Calculated properties

r2SCAN on r2SCAN+rVV10 geometries run on isolated slab with 5 metal-atom layers built from bulk P21/c HfO2 in the (111) orientation, added O coverage of 1 per 49 Å² on each face, bound as peroxide (remark: not checked against measurements) finished: surface energy (mean of both faces, relative to the crystal and free O2 at 0 K) = 1.60 J/m², energy relative to the bulk monoclinic (P21/c) phase and free O2 at 0 K = 485.5 meV per cation, energy change from the bare film (per O added as a peroxide, taking up O2, negative if favorable) = 0.345 eV, magnitude of the difference between its faces' vacuum levels = 0.00 eV
r2SCAN+rVV10 run on freestanding (001)-oriented Hf0.5Zr0.5O2 thin film 6 cation layers thick, cut from the ferroelectric orthorhombic Pca2_1 phase, polar axis c, Hf and Zr in alternate planes, at +1.5% biaxial strain, with 1 × (OH⁻ added on the positive face and H⁺ added on the negative face) per 27 Å² cell (remark: not checked against measurements) finished: surface energy (mean of both faces, relative to the equally strained crystal and free H2O at 0 K) = 1.45 J/m², energy relative to the bulk monoclinic (P21/c) phase without strain and free H2O at 0 K = 470.9 meV per cation, energy of the equally strained crystal that it was cut from relative to the bulk monoclinic (P21/c) phase without strain = 61.0 meV per cation
HSE06 on r2SCAN+rVV10 geometries run on free-standing ZrO2 slab (parent phase: tetragonal P42/nmc, orientation: (110), cation layers: 6), indexed with a = 3.6 Å, b = 3.6 Å, c = 5.2 Å, slab cell relaxed in plane, per-area values normalized to the as-cut area, no adsorbates (remark: not checked against measurements) finished: surface energy (mean of both faces) = 1.68 J/m², energy relative to the bulk monoclinic (P21/c) phase = 556.8 meV per cation, energy of the crystal that it was cut from relative to the bulk monoclinic (P21/c) phase = 95.3 meV per cation, magnitude of the difference between its faces' vacuum levels = 0.02 eV